At the HSE06 level, AgSc4Zr [P4/mmm] shows an average DOS within approximately ±0.2 eV of the Fermi level of 0.894 states/eV per atom. According to vdW-DF2, monoclinic Rb$_2$NaInBr$_4$ [P2/m, No. 10] has an enthalpy of formation of -1.75 eV atom⁻¹. According to EV93, orthorhombic Sr$_2$CuO$_3$ [Immm, No. 71] (+2.4% equibiaxial strain in (001)) has an average DOS within approximately ±0.2 eV of the Fermi level of 0.117 states/eV per atom. According to PBEsol, Na2AuCuTe2 [P-6m2] has an elastic tensor component C$_{44}$ of 8.21 GPa, a Poisson's ratio ν$_H$ in the Hill approximation of 0.321, a polycrystalline longitudinal sound velocity of 2.968 km/s, a polycrystalline transverse sound velocity of 1.525 km/s and a θ$_D$ from the mean sound velocity of 174.1 K. According to HSE06, TaPt [Cmcm] (remark: doubtful: it includes the strain energy of another functional's geometry) has an enthalpy of formation of -0.68 eV atom⁻¹. At the MACE-MPA-0 (machine-learned potential) level, rhombohedral ZnCd$_3$O$_8$ [R$\bar{3}$, No. 148] shows a polycrystalline transverse sound velocity of 2.464 km/s and a θ$_D$ from the mean sound velocity of 358.6 K. At the SevenNet-l3i5 (machine-learned potential) level, orthorhombic NbRu$_5$ [Cmmm, No. 65] shows a Hill-averaged shear modulus G$_H$ of 56.08 GPa, an isotropic Young's modulus in the Voigt–Reuss–Hill (VRH) scheme of 157.6 GPa, a maximum zone-centre phonon frequency ω$_{max}$ of the modelled cell of 198.1 cm⁻¹, a Poisson's ratio ν$_H$ in the Hill approximation of 0.405, a polycrystalline longitudinal sound velocity of 5.598 km/s and a polycrystalline transverse sound velocity of 2.233 km/s. According to PBEsol, orthorhombic Ti$_2$CN [Pmmn, No. 59] has a cell volume per atom of 9.6 Å3/atom. According to r2SCAN, CuAu-ordered GaAlAs$_2$ (-1.5% equibiaxial strain in (100)) has a lattice parameter c of 5.579 Å, a ρ$_{calc}$ of 4.583 g/cm3, an average nearest-neighbor distance of 2.431 Å, a shortest center-to-vertex distance in the As coordination polyhedron of 2.428 Å, a maximum distance from As to its first-shell neighbors of 2.451 Å and a strain component in the direction normal to (100) of 0.898 %. At the SCAN level, wolframite-type MgMoO$_4$ (remark: doubtful: it includes the strain energy of another functional's geometry) shows an enthalpy of formation of -2.56 eV atom⁻¹. Measurements on MgMoO4 (C2/m) find a formation enthalpy of -329.9 kcal/mol (298 K). At the PET-OMat-S (machine-learned potential) level, hexagonal Ni$_3$In (+3% equibiaxial strain in (11$\bar{2}$0)) shows a cell volume per atom of 13.4 Å3/atom. At the r2SCAN level, tetragonal TiVW [P4/nmm, No. 129] shows a cell volume per atom of 15.3 Å3/atom. According to HSEsol, tetragonal IrPt$_4$ [I4/m, No. 87] has a cell volume per atom of 14.6 Å3/atom. According to vdW-DF-cx, triclinic Zn$_3$V$_2$O$_8$ [P$\bar{1}$, No. 2] (remark: doubtful: it includes the strain energy of another functional's geometry) has an enthalpy of formation of -2.11 eV atom⁻¹. At the optB88-vdW level, L12 MnNi$_3$ (-0.8% equibiaxial strain in (001)) shows a net spin moment of 1.17 Bohr magnetons per atom. As measured, unstrained MnNi3 (Cu3Au type, Pm-3m) has a saturation moment per atom of 1.1 μB (0 K, ordered state). According to r2SCAN, KBrCl2 [R-3m] (+4.5% shear strain between [1-100] and [0001]) has a calculated E$_{gap}$ of 2.68 eV. At the HISS level, hexagonal RhSb [P6$_3$/mmc, No. 194] shows a calculated E$_{gap}$ of 0.00 eV. At the PBEsol level, triclinic YSc$_3$S$_8$ [P1, No. 1] shows an a-axis length of 4.714 Å, a cell length b of 7.384 Å, a lattice parameter c of 8.025 Å, a ρ$_{calc}$ of 3.364 g/cm3 and an average nearest-neighbor distance of 2.408 Å. At the PBEsol level, rhombohedral MgCdO$_2$ [R3m, No. 160] shows an incompressibility of 107 GPa. According to HSE06, rhombohedral La$_2$CoNiO$_6$ [R$\bar{3}$, No. 148] (shear strain of +3.6% between the [11$\bar{2}$0] and [1$\bar{1}$00] directions) has a largest local spin magnetic moment μ$_{spin}$ of 1.576 Bohr magnetons. According to HLE16, rhombohedral LiK$_2$BiCl$_6$ [R3, No. 146] (keeping the LiAg$_2$BiCl$_6$ lattice) has an average high-frequency dielectric constant of 2.824, a static refractive index n(0) averaged over directions of 1.681 and an extraordinary minus ordinary refractive index of 0.009. At the HSE06 level, monoclinic Sc$_2$MoAl$_2$Ga [C2/m, No. 12] (shear strain of +1.8% between the [010] and [100] directions) shows an average DOS within approximately ±0.2 eV of the Fermi level of 0.520 states/eV per atom, an E$_{strain}$ of 1.592 meV/atom and a stress in shear of 1.591 GPa. According to PBEsol, trigonal Pb$_3$Sn$_3$S$_4$Se$_2$ [P3m1, No. 156] has an enthalpy of formation of -0.51 eV atom⁻¹. According to r2SCAN+rVV10, trigonal Co$_5$IrNi$_3$ [P31m, No. 157] has a net spin moment of 1.34 Bohr magnetons per atom.